Calculations on K₃NbO₅ [Pnma] with DFT-r2SCAN yield a heat of formation of -2.1 eV atom⁻¹.
Calculations on TaLuYb₂O₆ [P2₁/c] with DFT-r2SCAN yield a modulus of elasticity in shear of 81 GPa and an E of 210 GPa.
With DFT-r2SCAN, we obtain for CaTh(AsO4)2 [I-4m2] a calculated direct gap Eg^dir of 4.76 eV.
With DFT-r2SCAN, we obtain for Y2CoCuSn2 [P21/m] a magnetovolume expansion of 2.53 % and a ΣM of 0.93 %.
With r2SCAN+rVV10, we obtain for a (0 1 2)-oriented surface of ZnRa₃Te₄ [Pnma] a surface formation energy of 0.5 J m-2.
Calculations on a (0 1 0)-oriented surface of HfMgAc₂Te₆ [P2₁/c] with r2SCAN+rVV10 yield a surface formation energy of 0.6 J m-2.
Calculations on GaCoTh [C2/m] with DFT-r2SCAN yield a total magnetic moment per atom of 0.0 μB/atom.
Calculations on Ta₄Hf₂C₅ [C2/c] with DFT-r2SCAN yield a mass density of 13.79 g/cc, a signed distance to the hull of all other phases (positive above) of 12 meV per atom, a cohesive energy (E_coh) of 8.37 eV atom⁻¹ and a density of states at the Fermi energy of 0.24 per eV per atom.